PBEsol gives tetragonal KLaRu2O6 (I-42m, No. 121) ((001) in-plane biaxial strain of -0.75%) a net moment of 0.31 μB/atom. vdW-DF-C09 gives orthorhombic TaMo2ReS8 (Pmm2, No. 25) a density of states within about 0.4 eV of the Fermi level of 0.369 states/eV per atom. PBEsol gives a sheet of Nb2S3Se (remark: doubtful) a work function of 6.00 eV. PBEsol predicts that cubic Ta4InTe4Se4 (F-43m, No. 216) (remark: doubtful) has a density of states within about 0.4 eV of the Fermi level of 0.414 states/eV per atom. MACE-MPA-0 (machine-learned potential) gives hexagonal Mn3Fe3Sn2 (P-6m2, No. 187) ((0001) in-plane biaxial strain of -1.5%) an energy relative to the unstrained cell of 4.306 meV/atom and a mean in-plane stress, positive in tension of -3.341 GPa. PBE+U gives triclinic K3Mn2NiO6 (P-1, No. 2) a volume of 16.2 Å³/atom. LDA predicts that monoclinic PbSi2N4 (Pm, No. 6) (remark: doubtful: it includes the strain energy of another functional's geometry) has an energy of formation of -0.44 eV/atom. PBEsol predicts that monoclinic CaZrNi4Ge4 (C2/m, No. 12) ((100) in-plane biaxial strain of +1%) has a lattice constant a of 10.49 Å, a lattice constant b of 3.968 Å, a lattice constant c of 7.946 Å, a density of 7.113 g/cm³, a mean distance to the nearest neighbour of 2.447 Å and a shortest distance from Ge to its first shell of neighbours of 2.283 Å.